First-principles data

compound	case	functional	remark	result
gas-phase reaction SiCl3(CH2CH2CH3) + cyclo[NHSiH2NHSiH2] → SiCl2(CH2CH2CH3)(cyclo[NSiH2NHSiH2]) + HCl	second reactant: a molecular model of a silazane ring of two Si; surface modeled: silicon nitride	PW6B95-D3(BJ)//ωB97X-D3(BJ)	not checked against measurements; a structure keeps a stray imaginary mode; part of the path wasn't followed, so the barrier may be higher	activation enthalpy ΔH‡ at 298 K for the singlet pathway from isolated reactants 43.4 kJ mol⁻¹
Ti(NMe2)4 adsorbed on bare bixbyite Y2O3(111)	coverage 0.52 × 10¹⁴ cm⁻², molecular state	r2SCAN+rVV10	not checked against measurements	ΔE_ads (negative means binding) -2.73 eV
gas-phase dissociative ionization e⁻ + RuCpEt(CO)2 → RuCp(CO)2 + C2H5⁺ + 2 e⁻	-	PBE0-D3(BJ)//ωB97X-D3(BJ)	not checked against measurements	thermochemical reaction threshold ΔE(0 K) 10.29 eV
aqueous-phase reaction of SiH3-OH with HF and H3O⁺ that breaks the Si–O bond	associative reaction path, 1 M etchant as a preformed complex, 3 added explicit waters	ωB97M-V/C-PCM//B3LYP-D4	this method missed its lab check	Gibbs free energy of activation ΔG‡ at 25 °C for the greatest climb from the reactants or any previously reached minimum 47.2 kJ mol⁻¹; per-bond log10 TST rate (rate in s⁻¹) for 1 M preassociated etchant at T = 25 °C 4.5
Ta(CH3)Br4 adsorbed on the Al-terminated Al3Ta(110) surface	-	RPBE//rev-vdW-DF2	the same calculation in rev-vdW-DF2 missed its lab check	formation energy relative to Ta(s), HBr(g), CH4(g) and H2(g) -2.82 eV
gaseous GeH3(SMe)	name: (methanethiolato)germane	binary-encounter-Bethe (BEB) theory on Hartree-Fock orbitals with an ωB97M-V threshold	not checked against measurements	Maxwellian electron-impact ionization rate coefficient at Te = 2 eV 4.2e-16 m³/s; Maxwellian electron-impact ionization rate coefficient at Te = 3 eV 3.1e-15 m³/s; Maxwellian electron-impact ionization rate coefficient at Te = 5 eV 1.8e-14 m³/s; Maxwellian electron-impact ionization rate coefficient at Te = 10 eV 8.7e-14 m³/s
an isolated pair of neutral Nb and Pd atoms	lowest electronic state found, head-on collision, by centre-of-mass energy	scalar-relativistic Hartree-Fock	not checked against measurements	closest-approach distance at 1 eV 2.117 angstrom; closest-approach distance at 3 eV 1.906 angstrom; closest-approach distance at 10 eV 1.636 angstrom; closest-approach distance at 30 eV 1.395 angstrom; closest-approach distance at 100 eV 1.138 angstrom; closest-approach distance at 300 eV 0.913 angstrom
attack of OH⁻ in water that cleaves the Si–N bond at the SiF-NH corner of a Si4(NH)6 cage (a model of silicon nitride with the other corners H-capped)	plus 3 explicit H2O, etchant conc. 1 M, proceeding associatively	LC-ωPBE-D3(BJ)/SMD//B3LYP-D4	this method missed its lab check	ΔG(separated reactants → reactant complex) at 25 °C 35.2 kJ mol⁻¹; relative Gibbs energy of TS1 (Si-O formation, 25 °C, separated reactants taken as zero) 56.3 kJ mol⁻¹; G(first intermediate, adduct) − G(separated reactants) at 25 °C -11.8 kJ mol⁻¹; Gibbs free energy of the second transition state (H transfer) relative to the separated reactants at 25 °C 3.5 kJ mol⁻¹; second-intermediate free energy referenced to the free reactants (adduct, 25 °C) -6.3 kJ mol⁻¹; Gibbs free energy of TS3 (Si-N bond cleavage) relative to the separated reactants at 25 °C -0.4 kJ mol⁻¹